Simulation summary

According to DFT-r2SCAN, an O atom (bonded to 3 In and 1 Ga; 2.47 Å from the defect) at interstitial H (charge -1; as H on metal; nearest metals In at 1.9 Å, Zn at 1.9 Å, In at 2.3 Å, Ga at 3.1 Å and In at 3.3 Å) in a-InGaZnO4 at a low density of 4.75 g/cm³ (remark: such values missed their lab check; a learned potential made the glass; usually not the lowest form at this charge; includes a lasting rearrangement of the glass) has a ¹⁷O quadrupole coupling C_Q (eQV_zz/h) of -2.91 MHz and an EFG tensor asymmetry of 0.84.